Computed values

At the rev-vdW-DF2 level, CH$_{2}$CHNH$_{2}$ adspecies on the Al termination of Ni$_{2}$Al$_{3}$(10$\bar{1}$1) shows a nearest-neighbour C_ads–Al_surf distance of 2.05 angstrom, a nearest-neighbour N_ads–Al_surf distance of 2.05 angstrom, a d$_{max}$(C-H) within the adsorbate of 1.11 angstrom, a C–C bond length in the adsorbate of 1.54 angstrom, an intra-adsorbate C–N bond length of 1.53 angstrom and an intra-adsorbate N–H bond length of 1.03 angstrom.
According to PBEsol ΔSCF on r2SCAN+rVV10 geometries, a C atom (in C10H10O3Y; bonded to H, 2 C and Y; C-C 1.41 to 1.42 Å, C-Y 2.61 Å; one of 7 alike) of the adsorbed product of the step O-Y(C5H5)2* + O3 → O-Y(C5H5)(C5H5O3)* (earlier: YCp3 binds at O-H and loses Cp as CpH) on α-cristobalite SiO2(101) with 4.9 single silanols per nm² (coverage 0.61 per nm²) (remark: not checked against measurements; the product may have lower forms) has a core-level C 1s binding-energy shift (relative to C bonded to H, 2 C and Y in gaseous YCp3) of -0.18 eV.
At the r2SCAN level, an O atom (of a hydroxyl; neighbours Zn at 2.04 Å (which has 5 O), Zn at 2.08 Å (4 O), In at 2.26 Å (5 O); H at 0.989 Å; 0.99 Å from the defect) at interstitial H (charge -1; as a hydroxyl; nearest metals Zn at 2.4 Å, Zn at 2.5 Å, In at 2.7 Å, In at 2.9 Å and In at 3.0 Å) in amorphous In-Ga-Zn-O (In:Ga:Zn = 2:1:2) (remark: such values missed their lab check; a learned potential made the glass; it may ionize in a larger cell; metals trap two of the electrons, and in HSE06 such forms are almost never as stable as charge +1; includes a lasting rearrangement of the glass) shows a ¹⁷O C_Q of -4.06 MHz and an electric field gradient asymmetry parameter of 0.44.
According to HSE06, the Si–Fe complex (Si$_{\mathrm{Ga}}$–Fe$_{\mathrm{Ga}}$) in beta-Ga$_{2}$O$_{3}$ (lowest-energy configuration for each charge state) (remark: the pair may not be bound; not checked against measurements) has a defect relaxation volume in charge state +2 at E$_{F}$ = E$_{VBM}$ of -5.2 Å³ and a relaxation volume for q = +2, E$_{F}$ at the CBM of 9.6 Å³.
According to HSE06-D3(BJ)//r2SCAN+rVV10, the etch step (*Ge)3GeH + Br(g) → (*Ge)3Ge• + HBr(g) (Br• taking H) on (111) surface of germanium with every outermost atom terminated by a single hydrogen atom (1.25 nm² surface cell) (remark: not checked against measurements) has an energy required to desorb the volatile reaction product of 0.31 eV.
At the r2SCAN+rVV10 with HSE06 band edges level, In on Pb's site in galena (PbS) (space group Fm-3m) (in the growth that favours it most, with chemical potentials relative to the elements of -0.08 eV for In and 0 eV for Pb) (remark: not checked against measurements) shows a formation energy at the VBM for charge state +1 of -0.23 eV, a formation energy at the VBM for charge state -1 of 1.23 eV and a defect formation energy at mid-gap of 0.17 eV.
At the RPBE//rev-vdW-DF2 level, the reaction of adsorbed Ta(CH$_{3}$O)$_{3}$(NH) with adsorbed H to form adsorbed Ta(CH$_{3}$O)$_{2}$(NH) and CH$_{3}$OH on the N-terminated (10$\bar{1}$1) surface of ε-TaN (remark: this method puts whole depositions too far uphill) shows an energy of reaction with all species adsorbed separately of 0.52 eV.
According to RPBE, a 5-atom niobium nucleus on the clean ZrN(100) surface (lowest total energy among the structures sampled, no cluster-surface reaction) (remark: the same calculation in r2SCAN+rVV10 missed its lab check) has a cluster binding energy per atom vs. separated adatoms on the surface (positive = bound) of 1.51 eV, an energy per metal atom referenced to the bulk phase of the metal of 1.46 eV, an average energy per atom needed to remove all atoms of the cluster from the surface to vacuum as free atoms of 4.93 eV and an energy to split into supported clusters of 3 and 2 atoms of 2.16 eV.
At the r2SCAN level, the P42/mnm phase of SnO$_{2}$ containing 1.7×10²¹ selenium atoms per cm³ in place of 3.12% of its oxygen atoms (neutral dopants in periodic images, cell of undoped host at r2SCAN, C$_{s}$, no SOC) (remark: not checked against measurements; another form is close in energy, and other methods may prefer it) shows a computed mean Se p-like gap-state energy above the VB edge of 0.74 eV, a computed lower edge of the Se p gap level relative to the VBM of 0.70 eV, a computed top of the Se p level in the gap, above the valence band edge of 0.78 eV, an electron filling of the selenium p level in the bandgap of 100 % and a Se site projection of the Se p impurity level in the gap of 44 %.
According to r2SCAN+rVV10, the m-ZrO$_{2}$($\bar{1}$11)-supported Ir_4 cluster (bare support) (most stable 3D or vertical isomer) has a shortest Ir-Ir internuclear distance in the cluster of 2.39 angstrom, a d$_{min}$ to surface O of 2.10 angstrom, a cluster charge by Bader (QTAIM) partitioning of -0.02 e, a sum of the Hirshfeld spin moments of the cluster atoms of 1.7 μ_B and an adhesion energy of the cluster to the support, without cluster relaxation energy (positive = attractive) of 8.01 eV.
According to r2SCAN, the H–Mg complex (H$_{\mathrm{i}}$–Mg$_{\mathrm{Ti}}$) in tetragonal TiSrO$_{3}$ (space group I4/mcm) (charge -1, Cs symmetry, local vibrational mode: the 3rd highest of 3, a bend or wag of H across its bond to O) (remark: the perfect host has unstable modes in r2SCAN) has a fraction of the mode's kinetic energy localized on the defect's H atom of 0.96 and an angle of the mode eigenvector to the crystallographic c axis at the defect's hydrogen atom of 74 degrees.
According to PBE0-D3(BJ)/SMD//B3LYP-D4 with no outer waters, the aqueous conversion of [Y(C2H4NO2)2(H2O)4]⁺ (dodecahedral, singlet, ligand bound by 2 amine N and 2 carboxyl O) to [Y(C2H4NO2)2(H2O)5]⁺ (capped square antiprismatic, singlet, ligand bound by 2 amine N and 2 carboxyl O) (balanced by liquid water; ligand, in any protonation state: glycinate) (remark: not checked against measurements) has a standard Gibbs energy change (ΔG°, 25 °C) of 25.6 kJ/mol.
At the r2SCAN-D4/SMD//B3LYP-D4 level, hydrolytic cleavage of the silicon–oxygen bond of the SiGe model compound Si(GeH$_{3}$)$_{3}$-OH facilitated by aqueous H$_{3}$PO$_{4}$ (plus 3 explicit H2O, etchant conc. 1 M, proceeding associatively) (remark: this method missed its lab check) shows a G$_{rel}$ of the reactant complex (RC) at 25 °C, with the infinitely separated reactants set to zero of 8.7 kJ/mol, a Gibbs free energy of the first transition state (Si-O bond formation and 2 H transfers) relative to the separated reactants at 25 °C of 79.4 kJ/mol, a relative Gibbs energy of the intermediate adduct (25 °C, separated reactants taken as zero) of 79.6 kJ/mol, a Gibbs free energy of TS2 (Si–O bond cleavage with 2 H transfers) relative to the separated reactants at 25 °C of 78.5 kJ/mol and a Gibbs free energy of the product complex relative to the separated reactants at 25 °C of 15.2 kJ/mol.
At the PBE0-D3(BJ) on r2SCAN+rVV10 geometries level, the reaction Y-O + NH3 → Y-NH2 + H-O of one molecule with one Y-O bond in amorphous phase of Y$_{2}$Si$_{2}$O$_{7}$ (for a single typical 2.3 Å bond, target Y 7-fold coordinated by O, leaving O 4-fold by Y at 98°, 105° and 125° to the bond) (remark: a learned potential made the glass; the attacked bond doesn't fully break) shows a computed Γ-point band gap of the cell at the transition state of 6.33 eV and a computed product-state energy gap of the cell at the Gamma point of 5.82 eV.
At the RPBE//rev-vdW-DF2 level, HCHO* → CH$_{2}$* + O* on Si/Ti-terminated Ti$_{5}$Si$_{3}$(0001) (remark: not checked against measurements; the program warned about an electronic state; an adsorbed atom has sunk below the surface) shows an energy of reaction with all species adsorbed separately of -2.12 eV.
According to r2SCAN, Sc on Ga's site next to interstitial N in wurtzite GaN (space group P63mc) (charge -1, C1 symmetry, local vibrational mode: the 4th highest of 5, in a phonon gap) (remark: its lab check passed, but had no case like this; the structure may be metastable in r2SCAN) has a harmonic frequency of 414 1/cm and a harmonic frequency ω with nitrogen-15 substituted for the defect's nitrogen-14 atom of 409 1/cm.
At the r2SCAN level, the Al-P pair (Al on Ru's site and P on Ru's site) in Ru (space group P63/mmc) (96-site supercell, 2.95 Å apart, on lattice sites 2.71 Å apart, sharing 3 host neighbours) shows a shortest phosphorus-ruthenium distance of 2.54 angstrom and an off-center displacement of P of 0.20 angstrom.
According to B3LYP-D4/C-PCM with 12 explicit outer waters, aqueous [La(C3H2O4)(OH)(H2O)6] (dodecahedral, singlet, ligand bound by 1 carboxyl O; ligand, in any protonation state: malonate) has an average La–O(carboxyl) bond length of 2.556 angstrom, a d$_{avg}$(La–OH) of 2.460 angstrom, a mean La–O(water) bond distance of 2.671 angstrom, a number of hydrogen bonds donated to outer-sphere water molecules of 8 and a no. of H-bonds accepted from outer H₂O of 8.
According to HSE06 on r2SCAN geometries, heavily vanadium-doped ZnO (P63mc, 6.25% of the zinc replaced, 2.6×10²¹ dopant atoms/cm³) (periodic charge-neutral doping, pristine r2SCAN lattice constants, SOC not included) (remark: this method missed its lab check) has an electron optical mass parallel to c for the rigid-band host at equal carrier concentration of 0.538 mₑ and an optical effective mass normal to c of the undoped host at the same electron density in the rigid-band approximation of 0.557 mₑ.
According to r2SCAN, AlAs:Mg (F-43m, N_Mg = 3.4×10²⁰ cm⁻³, 1.56% of Al sites) (periodic charge-neutral doping, pristine r2SCAN lattice constants, SOC not included) (remark: the same calculation in HSE06 missed its lab check) has a computed shift in band-gap energy when the undoped host is given as many holes, balanced by a uniform negative background charge of 0.012 eV, a conductivity effective mass of the undoped host with an equal hole concentration in jellium of 0.540 mₑ and an unscreened plasma energy of the undoped host at the same hole concentration with a jellium background of 0.934 eV.
According to harmonic transition-state theory on rev-vdW-DF2, *Al(CH$_{3}$)$_{3}$ decomposition to *Al(CH$_{3}$)$_{2}$ + *CH$_{3}$ over the Al-terminated (100) facet of RuAl already covered by 13.0 F adatoms per nm² (surface cell area 1.07 nm²) (remark: this method missed its lab check on clean surfaces' barriers; the surface itself rearranges; the layer rearranges into a higher form than its reference, and a lower one may exist; an earlier saddle may be higher) has a base-10 logarithm of the forward reaction rate constant in s⁻¹ at 200 °C of 9.7, a base-10 logarithm of the forward reaction rate constant in s⁻¹ at 300 °C of 10.2, a base-10 logarithm of the forward reaction rate constant in s⁻¹ at 400 °C of 10.4 and a log10 of the reverse rate constant in s⁻¹ at 300 °C, per site at unit coverages of 3.5.
According to LAK ΔSCF on r2SCAN geometries, an In atom (neighbours O at 2.01, 2.05, 2.05 and 2.14 Å; nearest metal Ga at 3.25 Å; 2.36 Å from the defect) at an O vacancy (charge +2; the missing O was bonded to 3 In; nearest metals In at 2.2 Å, In at 2.4 Å, In at 2.7 Å, Ga at 2.8 Å and Zn at 3.3 Å) in amorphous In-Ga-Zn-O (In:Ga:Zn = 2:3:1) (remark: not checked against measurements; a learned potential made the glass; without the cell's charged background, about 0.2 eV higher per unit of positive charge) has an In 3d core-level binding energy shift relative to the In average in the defect-free film of 0.23 eV.
At the r2SCAN molecular dynamics level, the recoil ejection of F from the surface of initially bare amorphous InGaZnO4, then modified (added HF: 3.4 per nm²) (kick along the outward normal to the F atom, which has 1 F-In bond to the surface and lies 0.90 Å below the highest atom, 1.16 nm² cell at 0 K, one trajectory after a recoil of 6.529 eV) (remark: the fragment may still share charge with the slab where its flight was stopped; a learned potential made the glass) shows a surface-normal KE of F (t = 6.73 fs) of 5.86 eV, a surface-normal KE of F (t = 14.03 fs) of 4.66 eV, a surface-normal KE of F (t = 20.78 fs) of 3.73 eV, a surface-normal KE of F (t = 29.66 fs) of 2.85 eV, a surface-normal KE of F (t = 40.16 fs) of 2.22 eV and a surface-normal KE of F (t = 50.66 fs) of 1.86 eV.
At the r2SCAN with a full core hole level, an O atom (neighbours Ga at 1.90 Å (which has 4 O), Zn at 2.07 Å (4 O), Zn at 2.19 Å (4 O), In at 2.28 Å (5 O)) in amorphous In-Ga-Zn-O (In:Ga:Zn = 5:1:6) (defect-free, melt-quenched sample 5, broadened by 1 eV, energy scale aligned to the experimental peak of ZnO) (remark: not checked against measurements; a learned potential made the glass) shows an O K-edge XAS peak cross-section (1st of 3 peaks) of 0.91 Mb, a X-ray absorption cross-section σ at the 2nd of 3 O K-edge peaks of 1.00 Mb and an absolute height of the 3rd of 3 oxygen K-edge absorption peaks of 0.40 Mb.